First-principles data

clean Mo(110) surface, reaction MoO2(acac)2 → C10H13MoO6* + H* (by C-H scission; MoO2(acac)2 = bis(acetylacetonato)dioxomolybdenum) at a full inhibitor layer of (dimethylamino)trimethylsilane (bound by SiMe3(NMe2) → SiC5H14N* + ½ H2; 2.0 per nm²), A = 1.54 nm², P = 10 Pa by transition-state theory on optB88-vdW//r2SCAN+rVV10 (remark: not checked against measurements; a higher saddle may lie on the way; an unconfirmed saddle; the inhibitors move aside, over an unknown barrier; with estimated vibrations) => log10(net TOF / s⁻¹) at 150 °C, without competing reactions 4.2, log10(net TOF / s⁻¹) at 250 °C, without competing reactions 4.1, log10(net TOF / s⁻¹) at 350 °C, without competing reactions 4.1
amorphous SiO<sub>2</sub> surface bearing 4.1 OH groups per nm², reaction O-H* + WF6 → O-WF5* + HF at a full inhibitor layer of (dimethylamino)trimethylsilane (bound by SiMe3(NMe2) + H* → SiC3H9* + C2H7N; 2.8 per nm²), less one molecule per cell,, A = 1.45 nm², P = 10 Pa by transition-state theory on r2SCAN+rVV10 (remark: not checked against measurements; one patch of a glass that a learned potential made; the slab has a lower form; with estimated vibrations) => log10(net TOF / s⁻¹) at 250 °C, without competing reactions -5.7, log10(net TOF / s⁻¹) at 400 °C, without competing reactions -4.5, log10(net TOF / s⁻¹) at 550 °C, without competing reactions -3.7
clean W(110) surface, reaction [CH3O3S]* + Hf(NMe2)4 → NMe2* + [CH3O3S]Hf(NMe2)3* (Hf(NMe2)4 = tetrakis(dimethylamido)hafnium) at a full inhibitor layer of methanesulfonic acid (bound by MeSO3H → CH3SO3* + ½ H2; 6.1 per nm²), A = 1.48 nm², P = 10 Pa by transition-state theory on rev-vdW-DF2//r2SCAN+rVV10 (remark: not checked against measurements; an inhibitor lifts off the surface, over an unknown barrier; from a constrained structure, not a true saddle; includes a rearrangement of the surface; the final products' energy is unknown; with estimated vibrations) => log10(net TOF / s⁻¹) at 150 °C, without competing reactions -83.3, log10(net TOF / s⁻¹) at 250 °C, without competing reactions -68.7, log10(net TOF / s⁻¹) at 350 °C, without competing reactions -58.7
amorphous Al<sub>2</sub>O<sub>3</sub> surface bearing 7.2 OH groups per nm², reaction O-H* + HfCl4 → O-HfCl3* + HCl at a full inhibitor layer of ethanol (bound by EtOH + OH* → C2H5O* + H2O; 5.4 per nm²), A = 1.11 nm², P = 10 Pa by transition-state theory on HSE06-D3(BJ)//r2SCAN+rVV10 (remark: not checked against measurements; one patch of a glass that a learned potential made; the slab has a lower form; with estimated vibrations) => log10(net TOF / s⁻¹) at 150 °C, without competing reactions -1.0, log10(net TOF / s⁻¹) at 250 °C, without competing reactions -0.8, log10(net TOF / s⁻¹) at 350 °C, without competing reactions -0.7
TiN(100) (clean surface), reaction C6H18NSi2* + H2 → SiMe3(NHSiMe3) + H* at a full inhibitor layer of hexamethyldisilazane (bound by SiMe3(NHSiMe3) → Si2C6H18N* + ½ H2; 1.7 per nm²), A = 1.78 nm², P = 10 Pa by transition-state theory on optB88-vdW//r2SCAN+rVV10 (remark: r2SCAN+rVV10 missed its lab check on layers' densities and losses) => log10(net TOF / s⁻¹) at 150 °C, without competing reactions -8.3, log10(net TOF / s⁻¹) at 250 °C, without competing reactions -4.4, log10(net TOF / s⁻¹) at 350 °C, without competing reactions -1.9, log10(net TOF / s⁻¹) at 450 °C, without competing reactions -0.5
amorphous Si<sub>3</sub>N<sub>4</sub> with 4.3×10¹⁴ cm⁻² NH<sub>2</sub> and 4.3×10¹⁴ cm⁻² NH, reaction N-H* + Hf(MeCp)2Me2 → N-Hf(MeCp)2Me* + CH4 (Hf(MeCp)2Me2 = dimethylbis(methylcyclopentadienyl)hafnium) at a full inhibitor layer of acetic acid (bound by AcOH + NH2* → C2H3O2* + NH3; 4.3 per nm²), A = 1.16 nm², P = 10 Pa by transition-state theory on ωB97M-V//r2SCAN+rVV10 (remark: not checked against measurements; a spectator ligand has slipped on or left its metal; its edge-sharing tetrahedra may be unusually reactive; one patch of a glass that a learned potential made; the slab has a lower form; with estimated vibrations) => log10(net TOF / s⁻¹) at 150 °C, without competing reactions -22.0, log10(net TOF / s⁻¹) at 250 °C, without competing reactions -18.4, log10(net TOF / s⁻¹) at 350 °C, without competing reactions -16.0
amorphous HfO<sub>2</sub> surface bearing 6.7 OH groups per nm², reaction O-H* + PH2(tBu) → O-PH(tBu)* + H2 (PH2(tBu) = (tert-butyl)phosphine), A = 1.19 nm², P = 10 Pa by transition-state theory on optB88-vdW//r2SCAN+rVV10 (remark: r2SCAN+rVV10 missed its lab check on sticking probabilities; one patch of a glass that a learned potential made; other bonds change too; with estimated vibrations) => log10(net TOF / s⁻¹) at 150 °C, without competing reactions -15.1, log10(net TOF / s⁻¹) at 250 °C, without competing reactions -12.4, log10(net TOF / s⁻¹) at 350 °C, without competing reactions -10.6, log10(net TOF / s⁻¹) at 450 °C, without competing reactions -9.3
clean Ru(0001) surface, reaction RuCp2 → C10H9Ru* + H* (by C-H scission; RuCp2 = bis(cyclopentadienyl)ruthenium) at a full inhibitor layer of pyridine (bound by pyridine → pyridine*; 2.5 per nm²), less one molecule per cell,, A = 1.57 nm², P = 10 Pa by transition-state theory on optB88-vdW//r2SCAN+rVV10 (remark: not checked against measurements; assumes that the H is carried off; from a constrained structure, not a true saddle; with estimated vibrations) => log10(net TOF / s⁻¹) at 150 °C, without competing reactions 4.2, log10(net TOF / s⁻¹) at 250 °C, without competing reactions 4.2, log10(net TOF / s⁻¹) at 350 °C, without competing reactions 4.1